Simulation summary

surface reaction Rh(CH2CHCH2)2* + H* ⟶ Rh(CH2CHCH2)* + CH3CHCH2* on the Rh(100) slab by optB88-vdW//rev-vdW-DF2 (remark: the same calculation in rev-vdW-DF2 missed its lab check; the saddle is only one stage's, and another may be higher; DFT didn't follow the whole path) => activation barrier with respect to the separately adsorbed reactants 0.87 eV
reaction MoO2(acac)2* + O* → MoO2(acac)* + CH3C(O)2CHC(CH3)O* on Mo(321), acac: acetylacetonate by optB88-vdW//rev-vdW-DF2 (remark: the same calculation in rev-vdW-DF2 missed its lab check; a lower path, on which other bonds change too, may exist; the barrier may be far too high, as the path may not begin at the reactant's lowest pose; only an estimate, as no saddle converged) => activation barrier with respect to the separately adsorbed reactants 2.25 eV